Simulation summary

Be4Se3O (space group P-43m), on the lattice of Be4S3O
functional: r2SCAN0+SOC
computed VBM–CBM gap: 3.30 eV

InGa3Te10 (space group No. 8)
functional: SCAN
remark: doubtful: it includes the strain energy of another functional's geometry
ΔE_mix vs. Cc In2Te5 and Cc Ga2Te5: 3.678 meV atom⁻¹